First-principles data

compound; space group; system; theory; result
Sr2ZnIn2; C2/m; neutral In vacancy (next to 2 Zn), 30-atom cell, from the pure elements; r2SCAN; defect formation energy 1.40 eV
YIrSi3; I4mm; -; r2SCAN+D3(BJ)+SOC; density of states within about 0.4 eV of the Fermi level 0.261 states/eV per atom
Au5Pd5Sr2; Pmmm, #47; Ca-for-Sr substitution (Ca_Sr) (next to 6 Au and 12 Pd), 1 in 4; r2SCAN+SOC; density of states within about 0.4 eV of the Fermi level 0.441 states/eV per atom
SrLaPt2P2; P-3m1; (11-20) surface, 6.2 Å film; r2SCAN; work function 3.63 eV